{"formula": "In4Ga3N6As", "sg": "R3m", "xc": "PET-OMat-S (machine-learned potential)", "formation energy from the elements [eV per atom]": 0.0}
{"formula": "wurtzite CdS", "sg": "P63mc", "case": "at 1 GPa", "xc": "DFT (PBE)", "remark": "doubtful", "low-frequency dielectric constant": 10, "expt.": "CdS (hexagonal, P63mc) at ambient pressure: static permittivity 8.9 (single crystal)"}
{"formula": "monoclinic SnZrS4", "sg": "P2/m, No. 10", "xc": "vdW-DF", "lowest optical phonon frequency at Γ (imaginary shown as negative) [cm^-1]": 21.95}
{"formula": "WTeSe", "case": "sheet, +1.5% biaxial strain in its plane", "xc": "PET-OMat-S (machine-learned potential)", "E(ε) − E(0) [meV/atom]": 5.594, "mean in-plane 2D stress (positive = tensile) [N/m]": 1.710}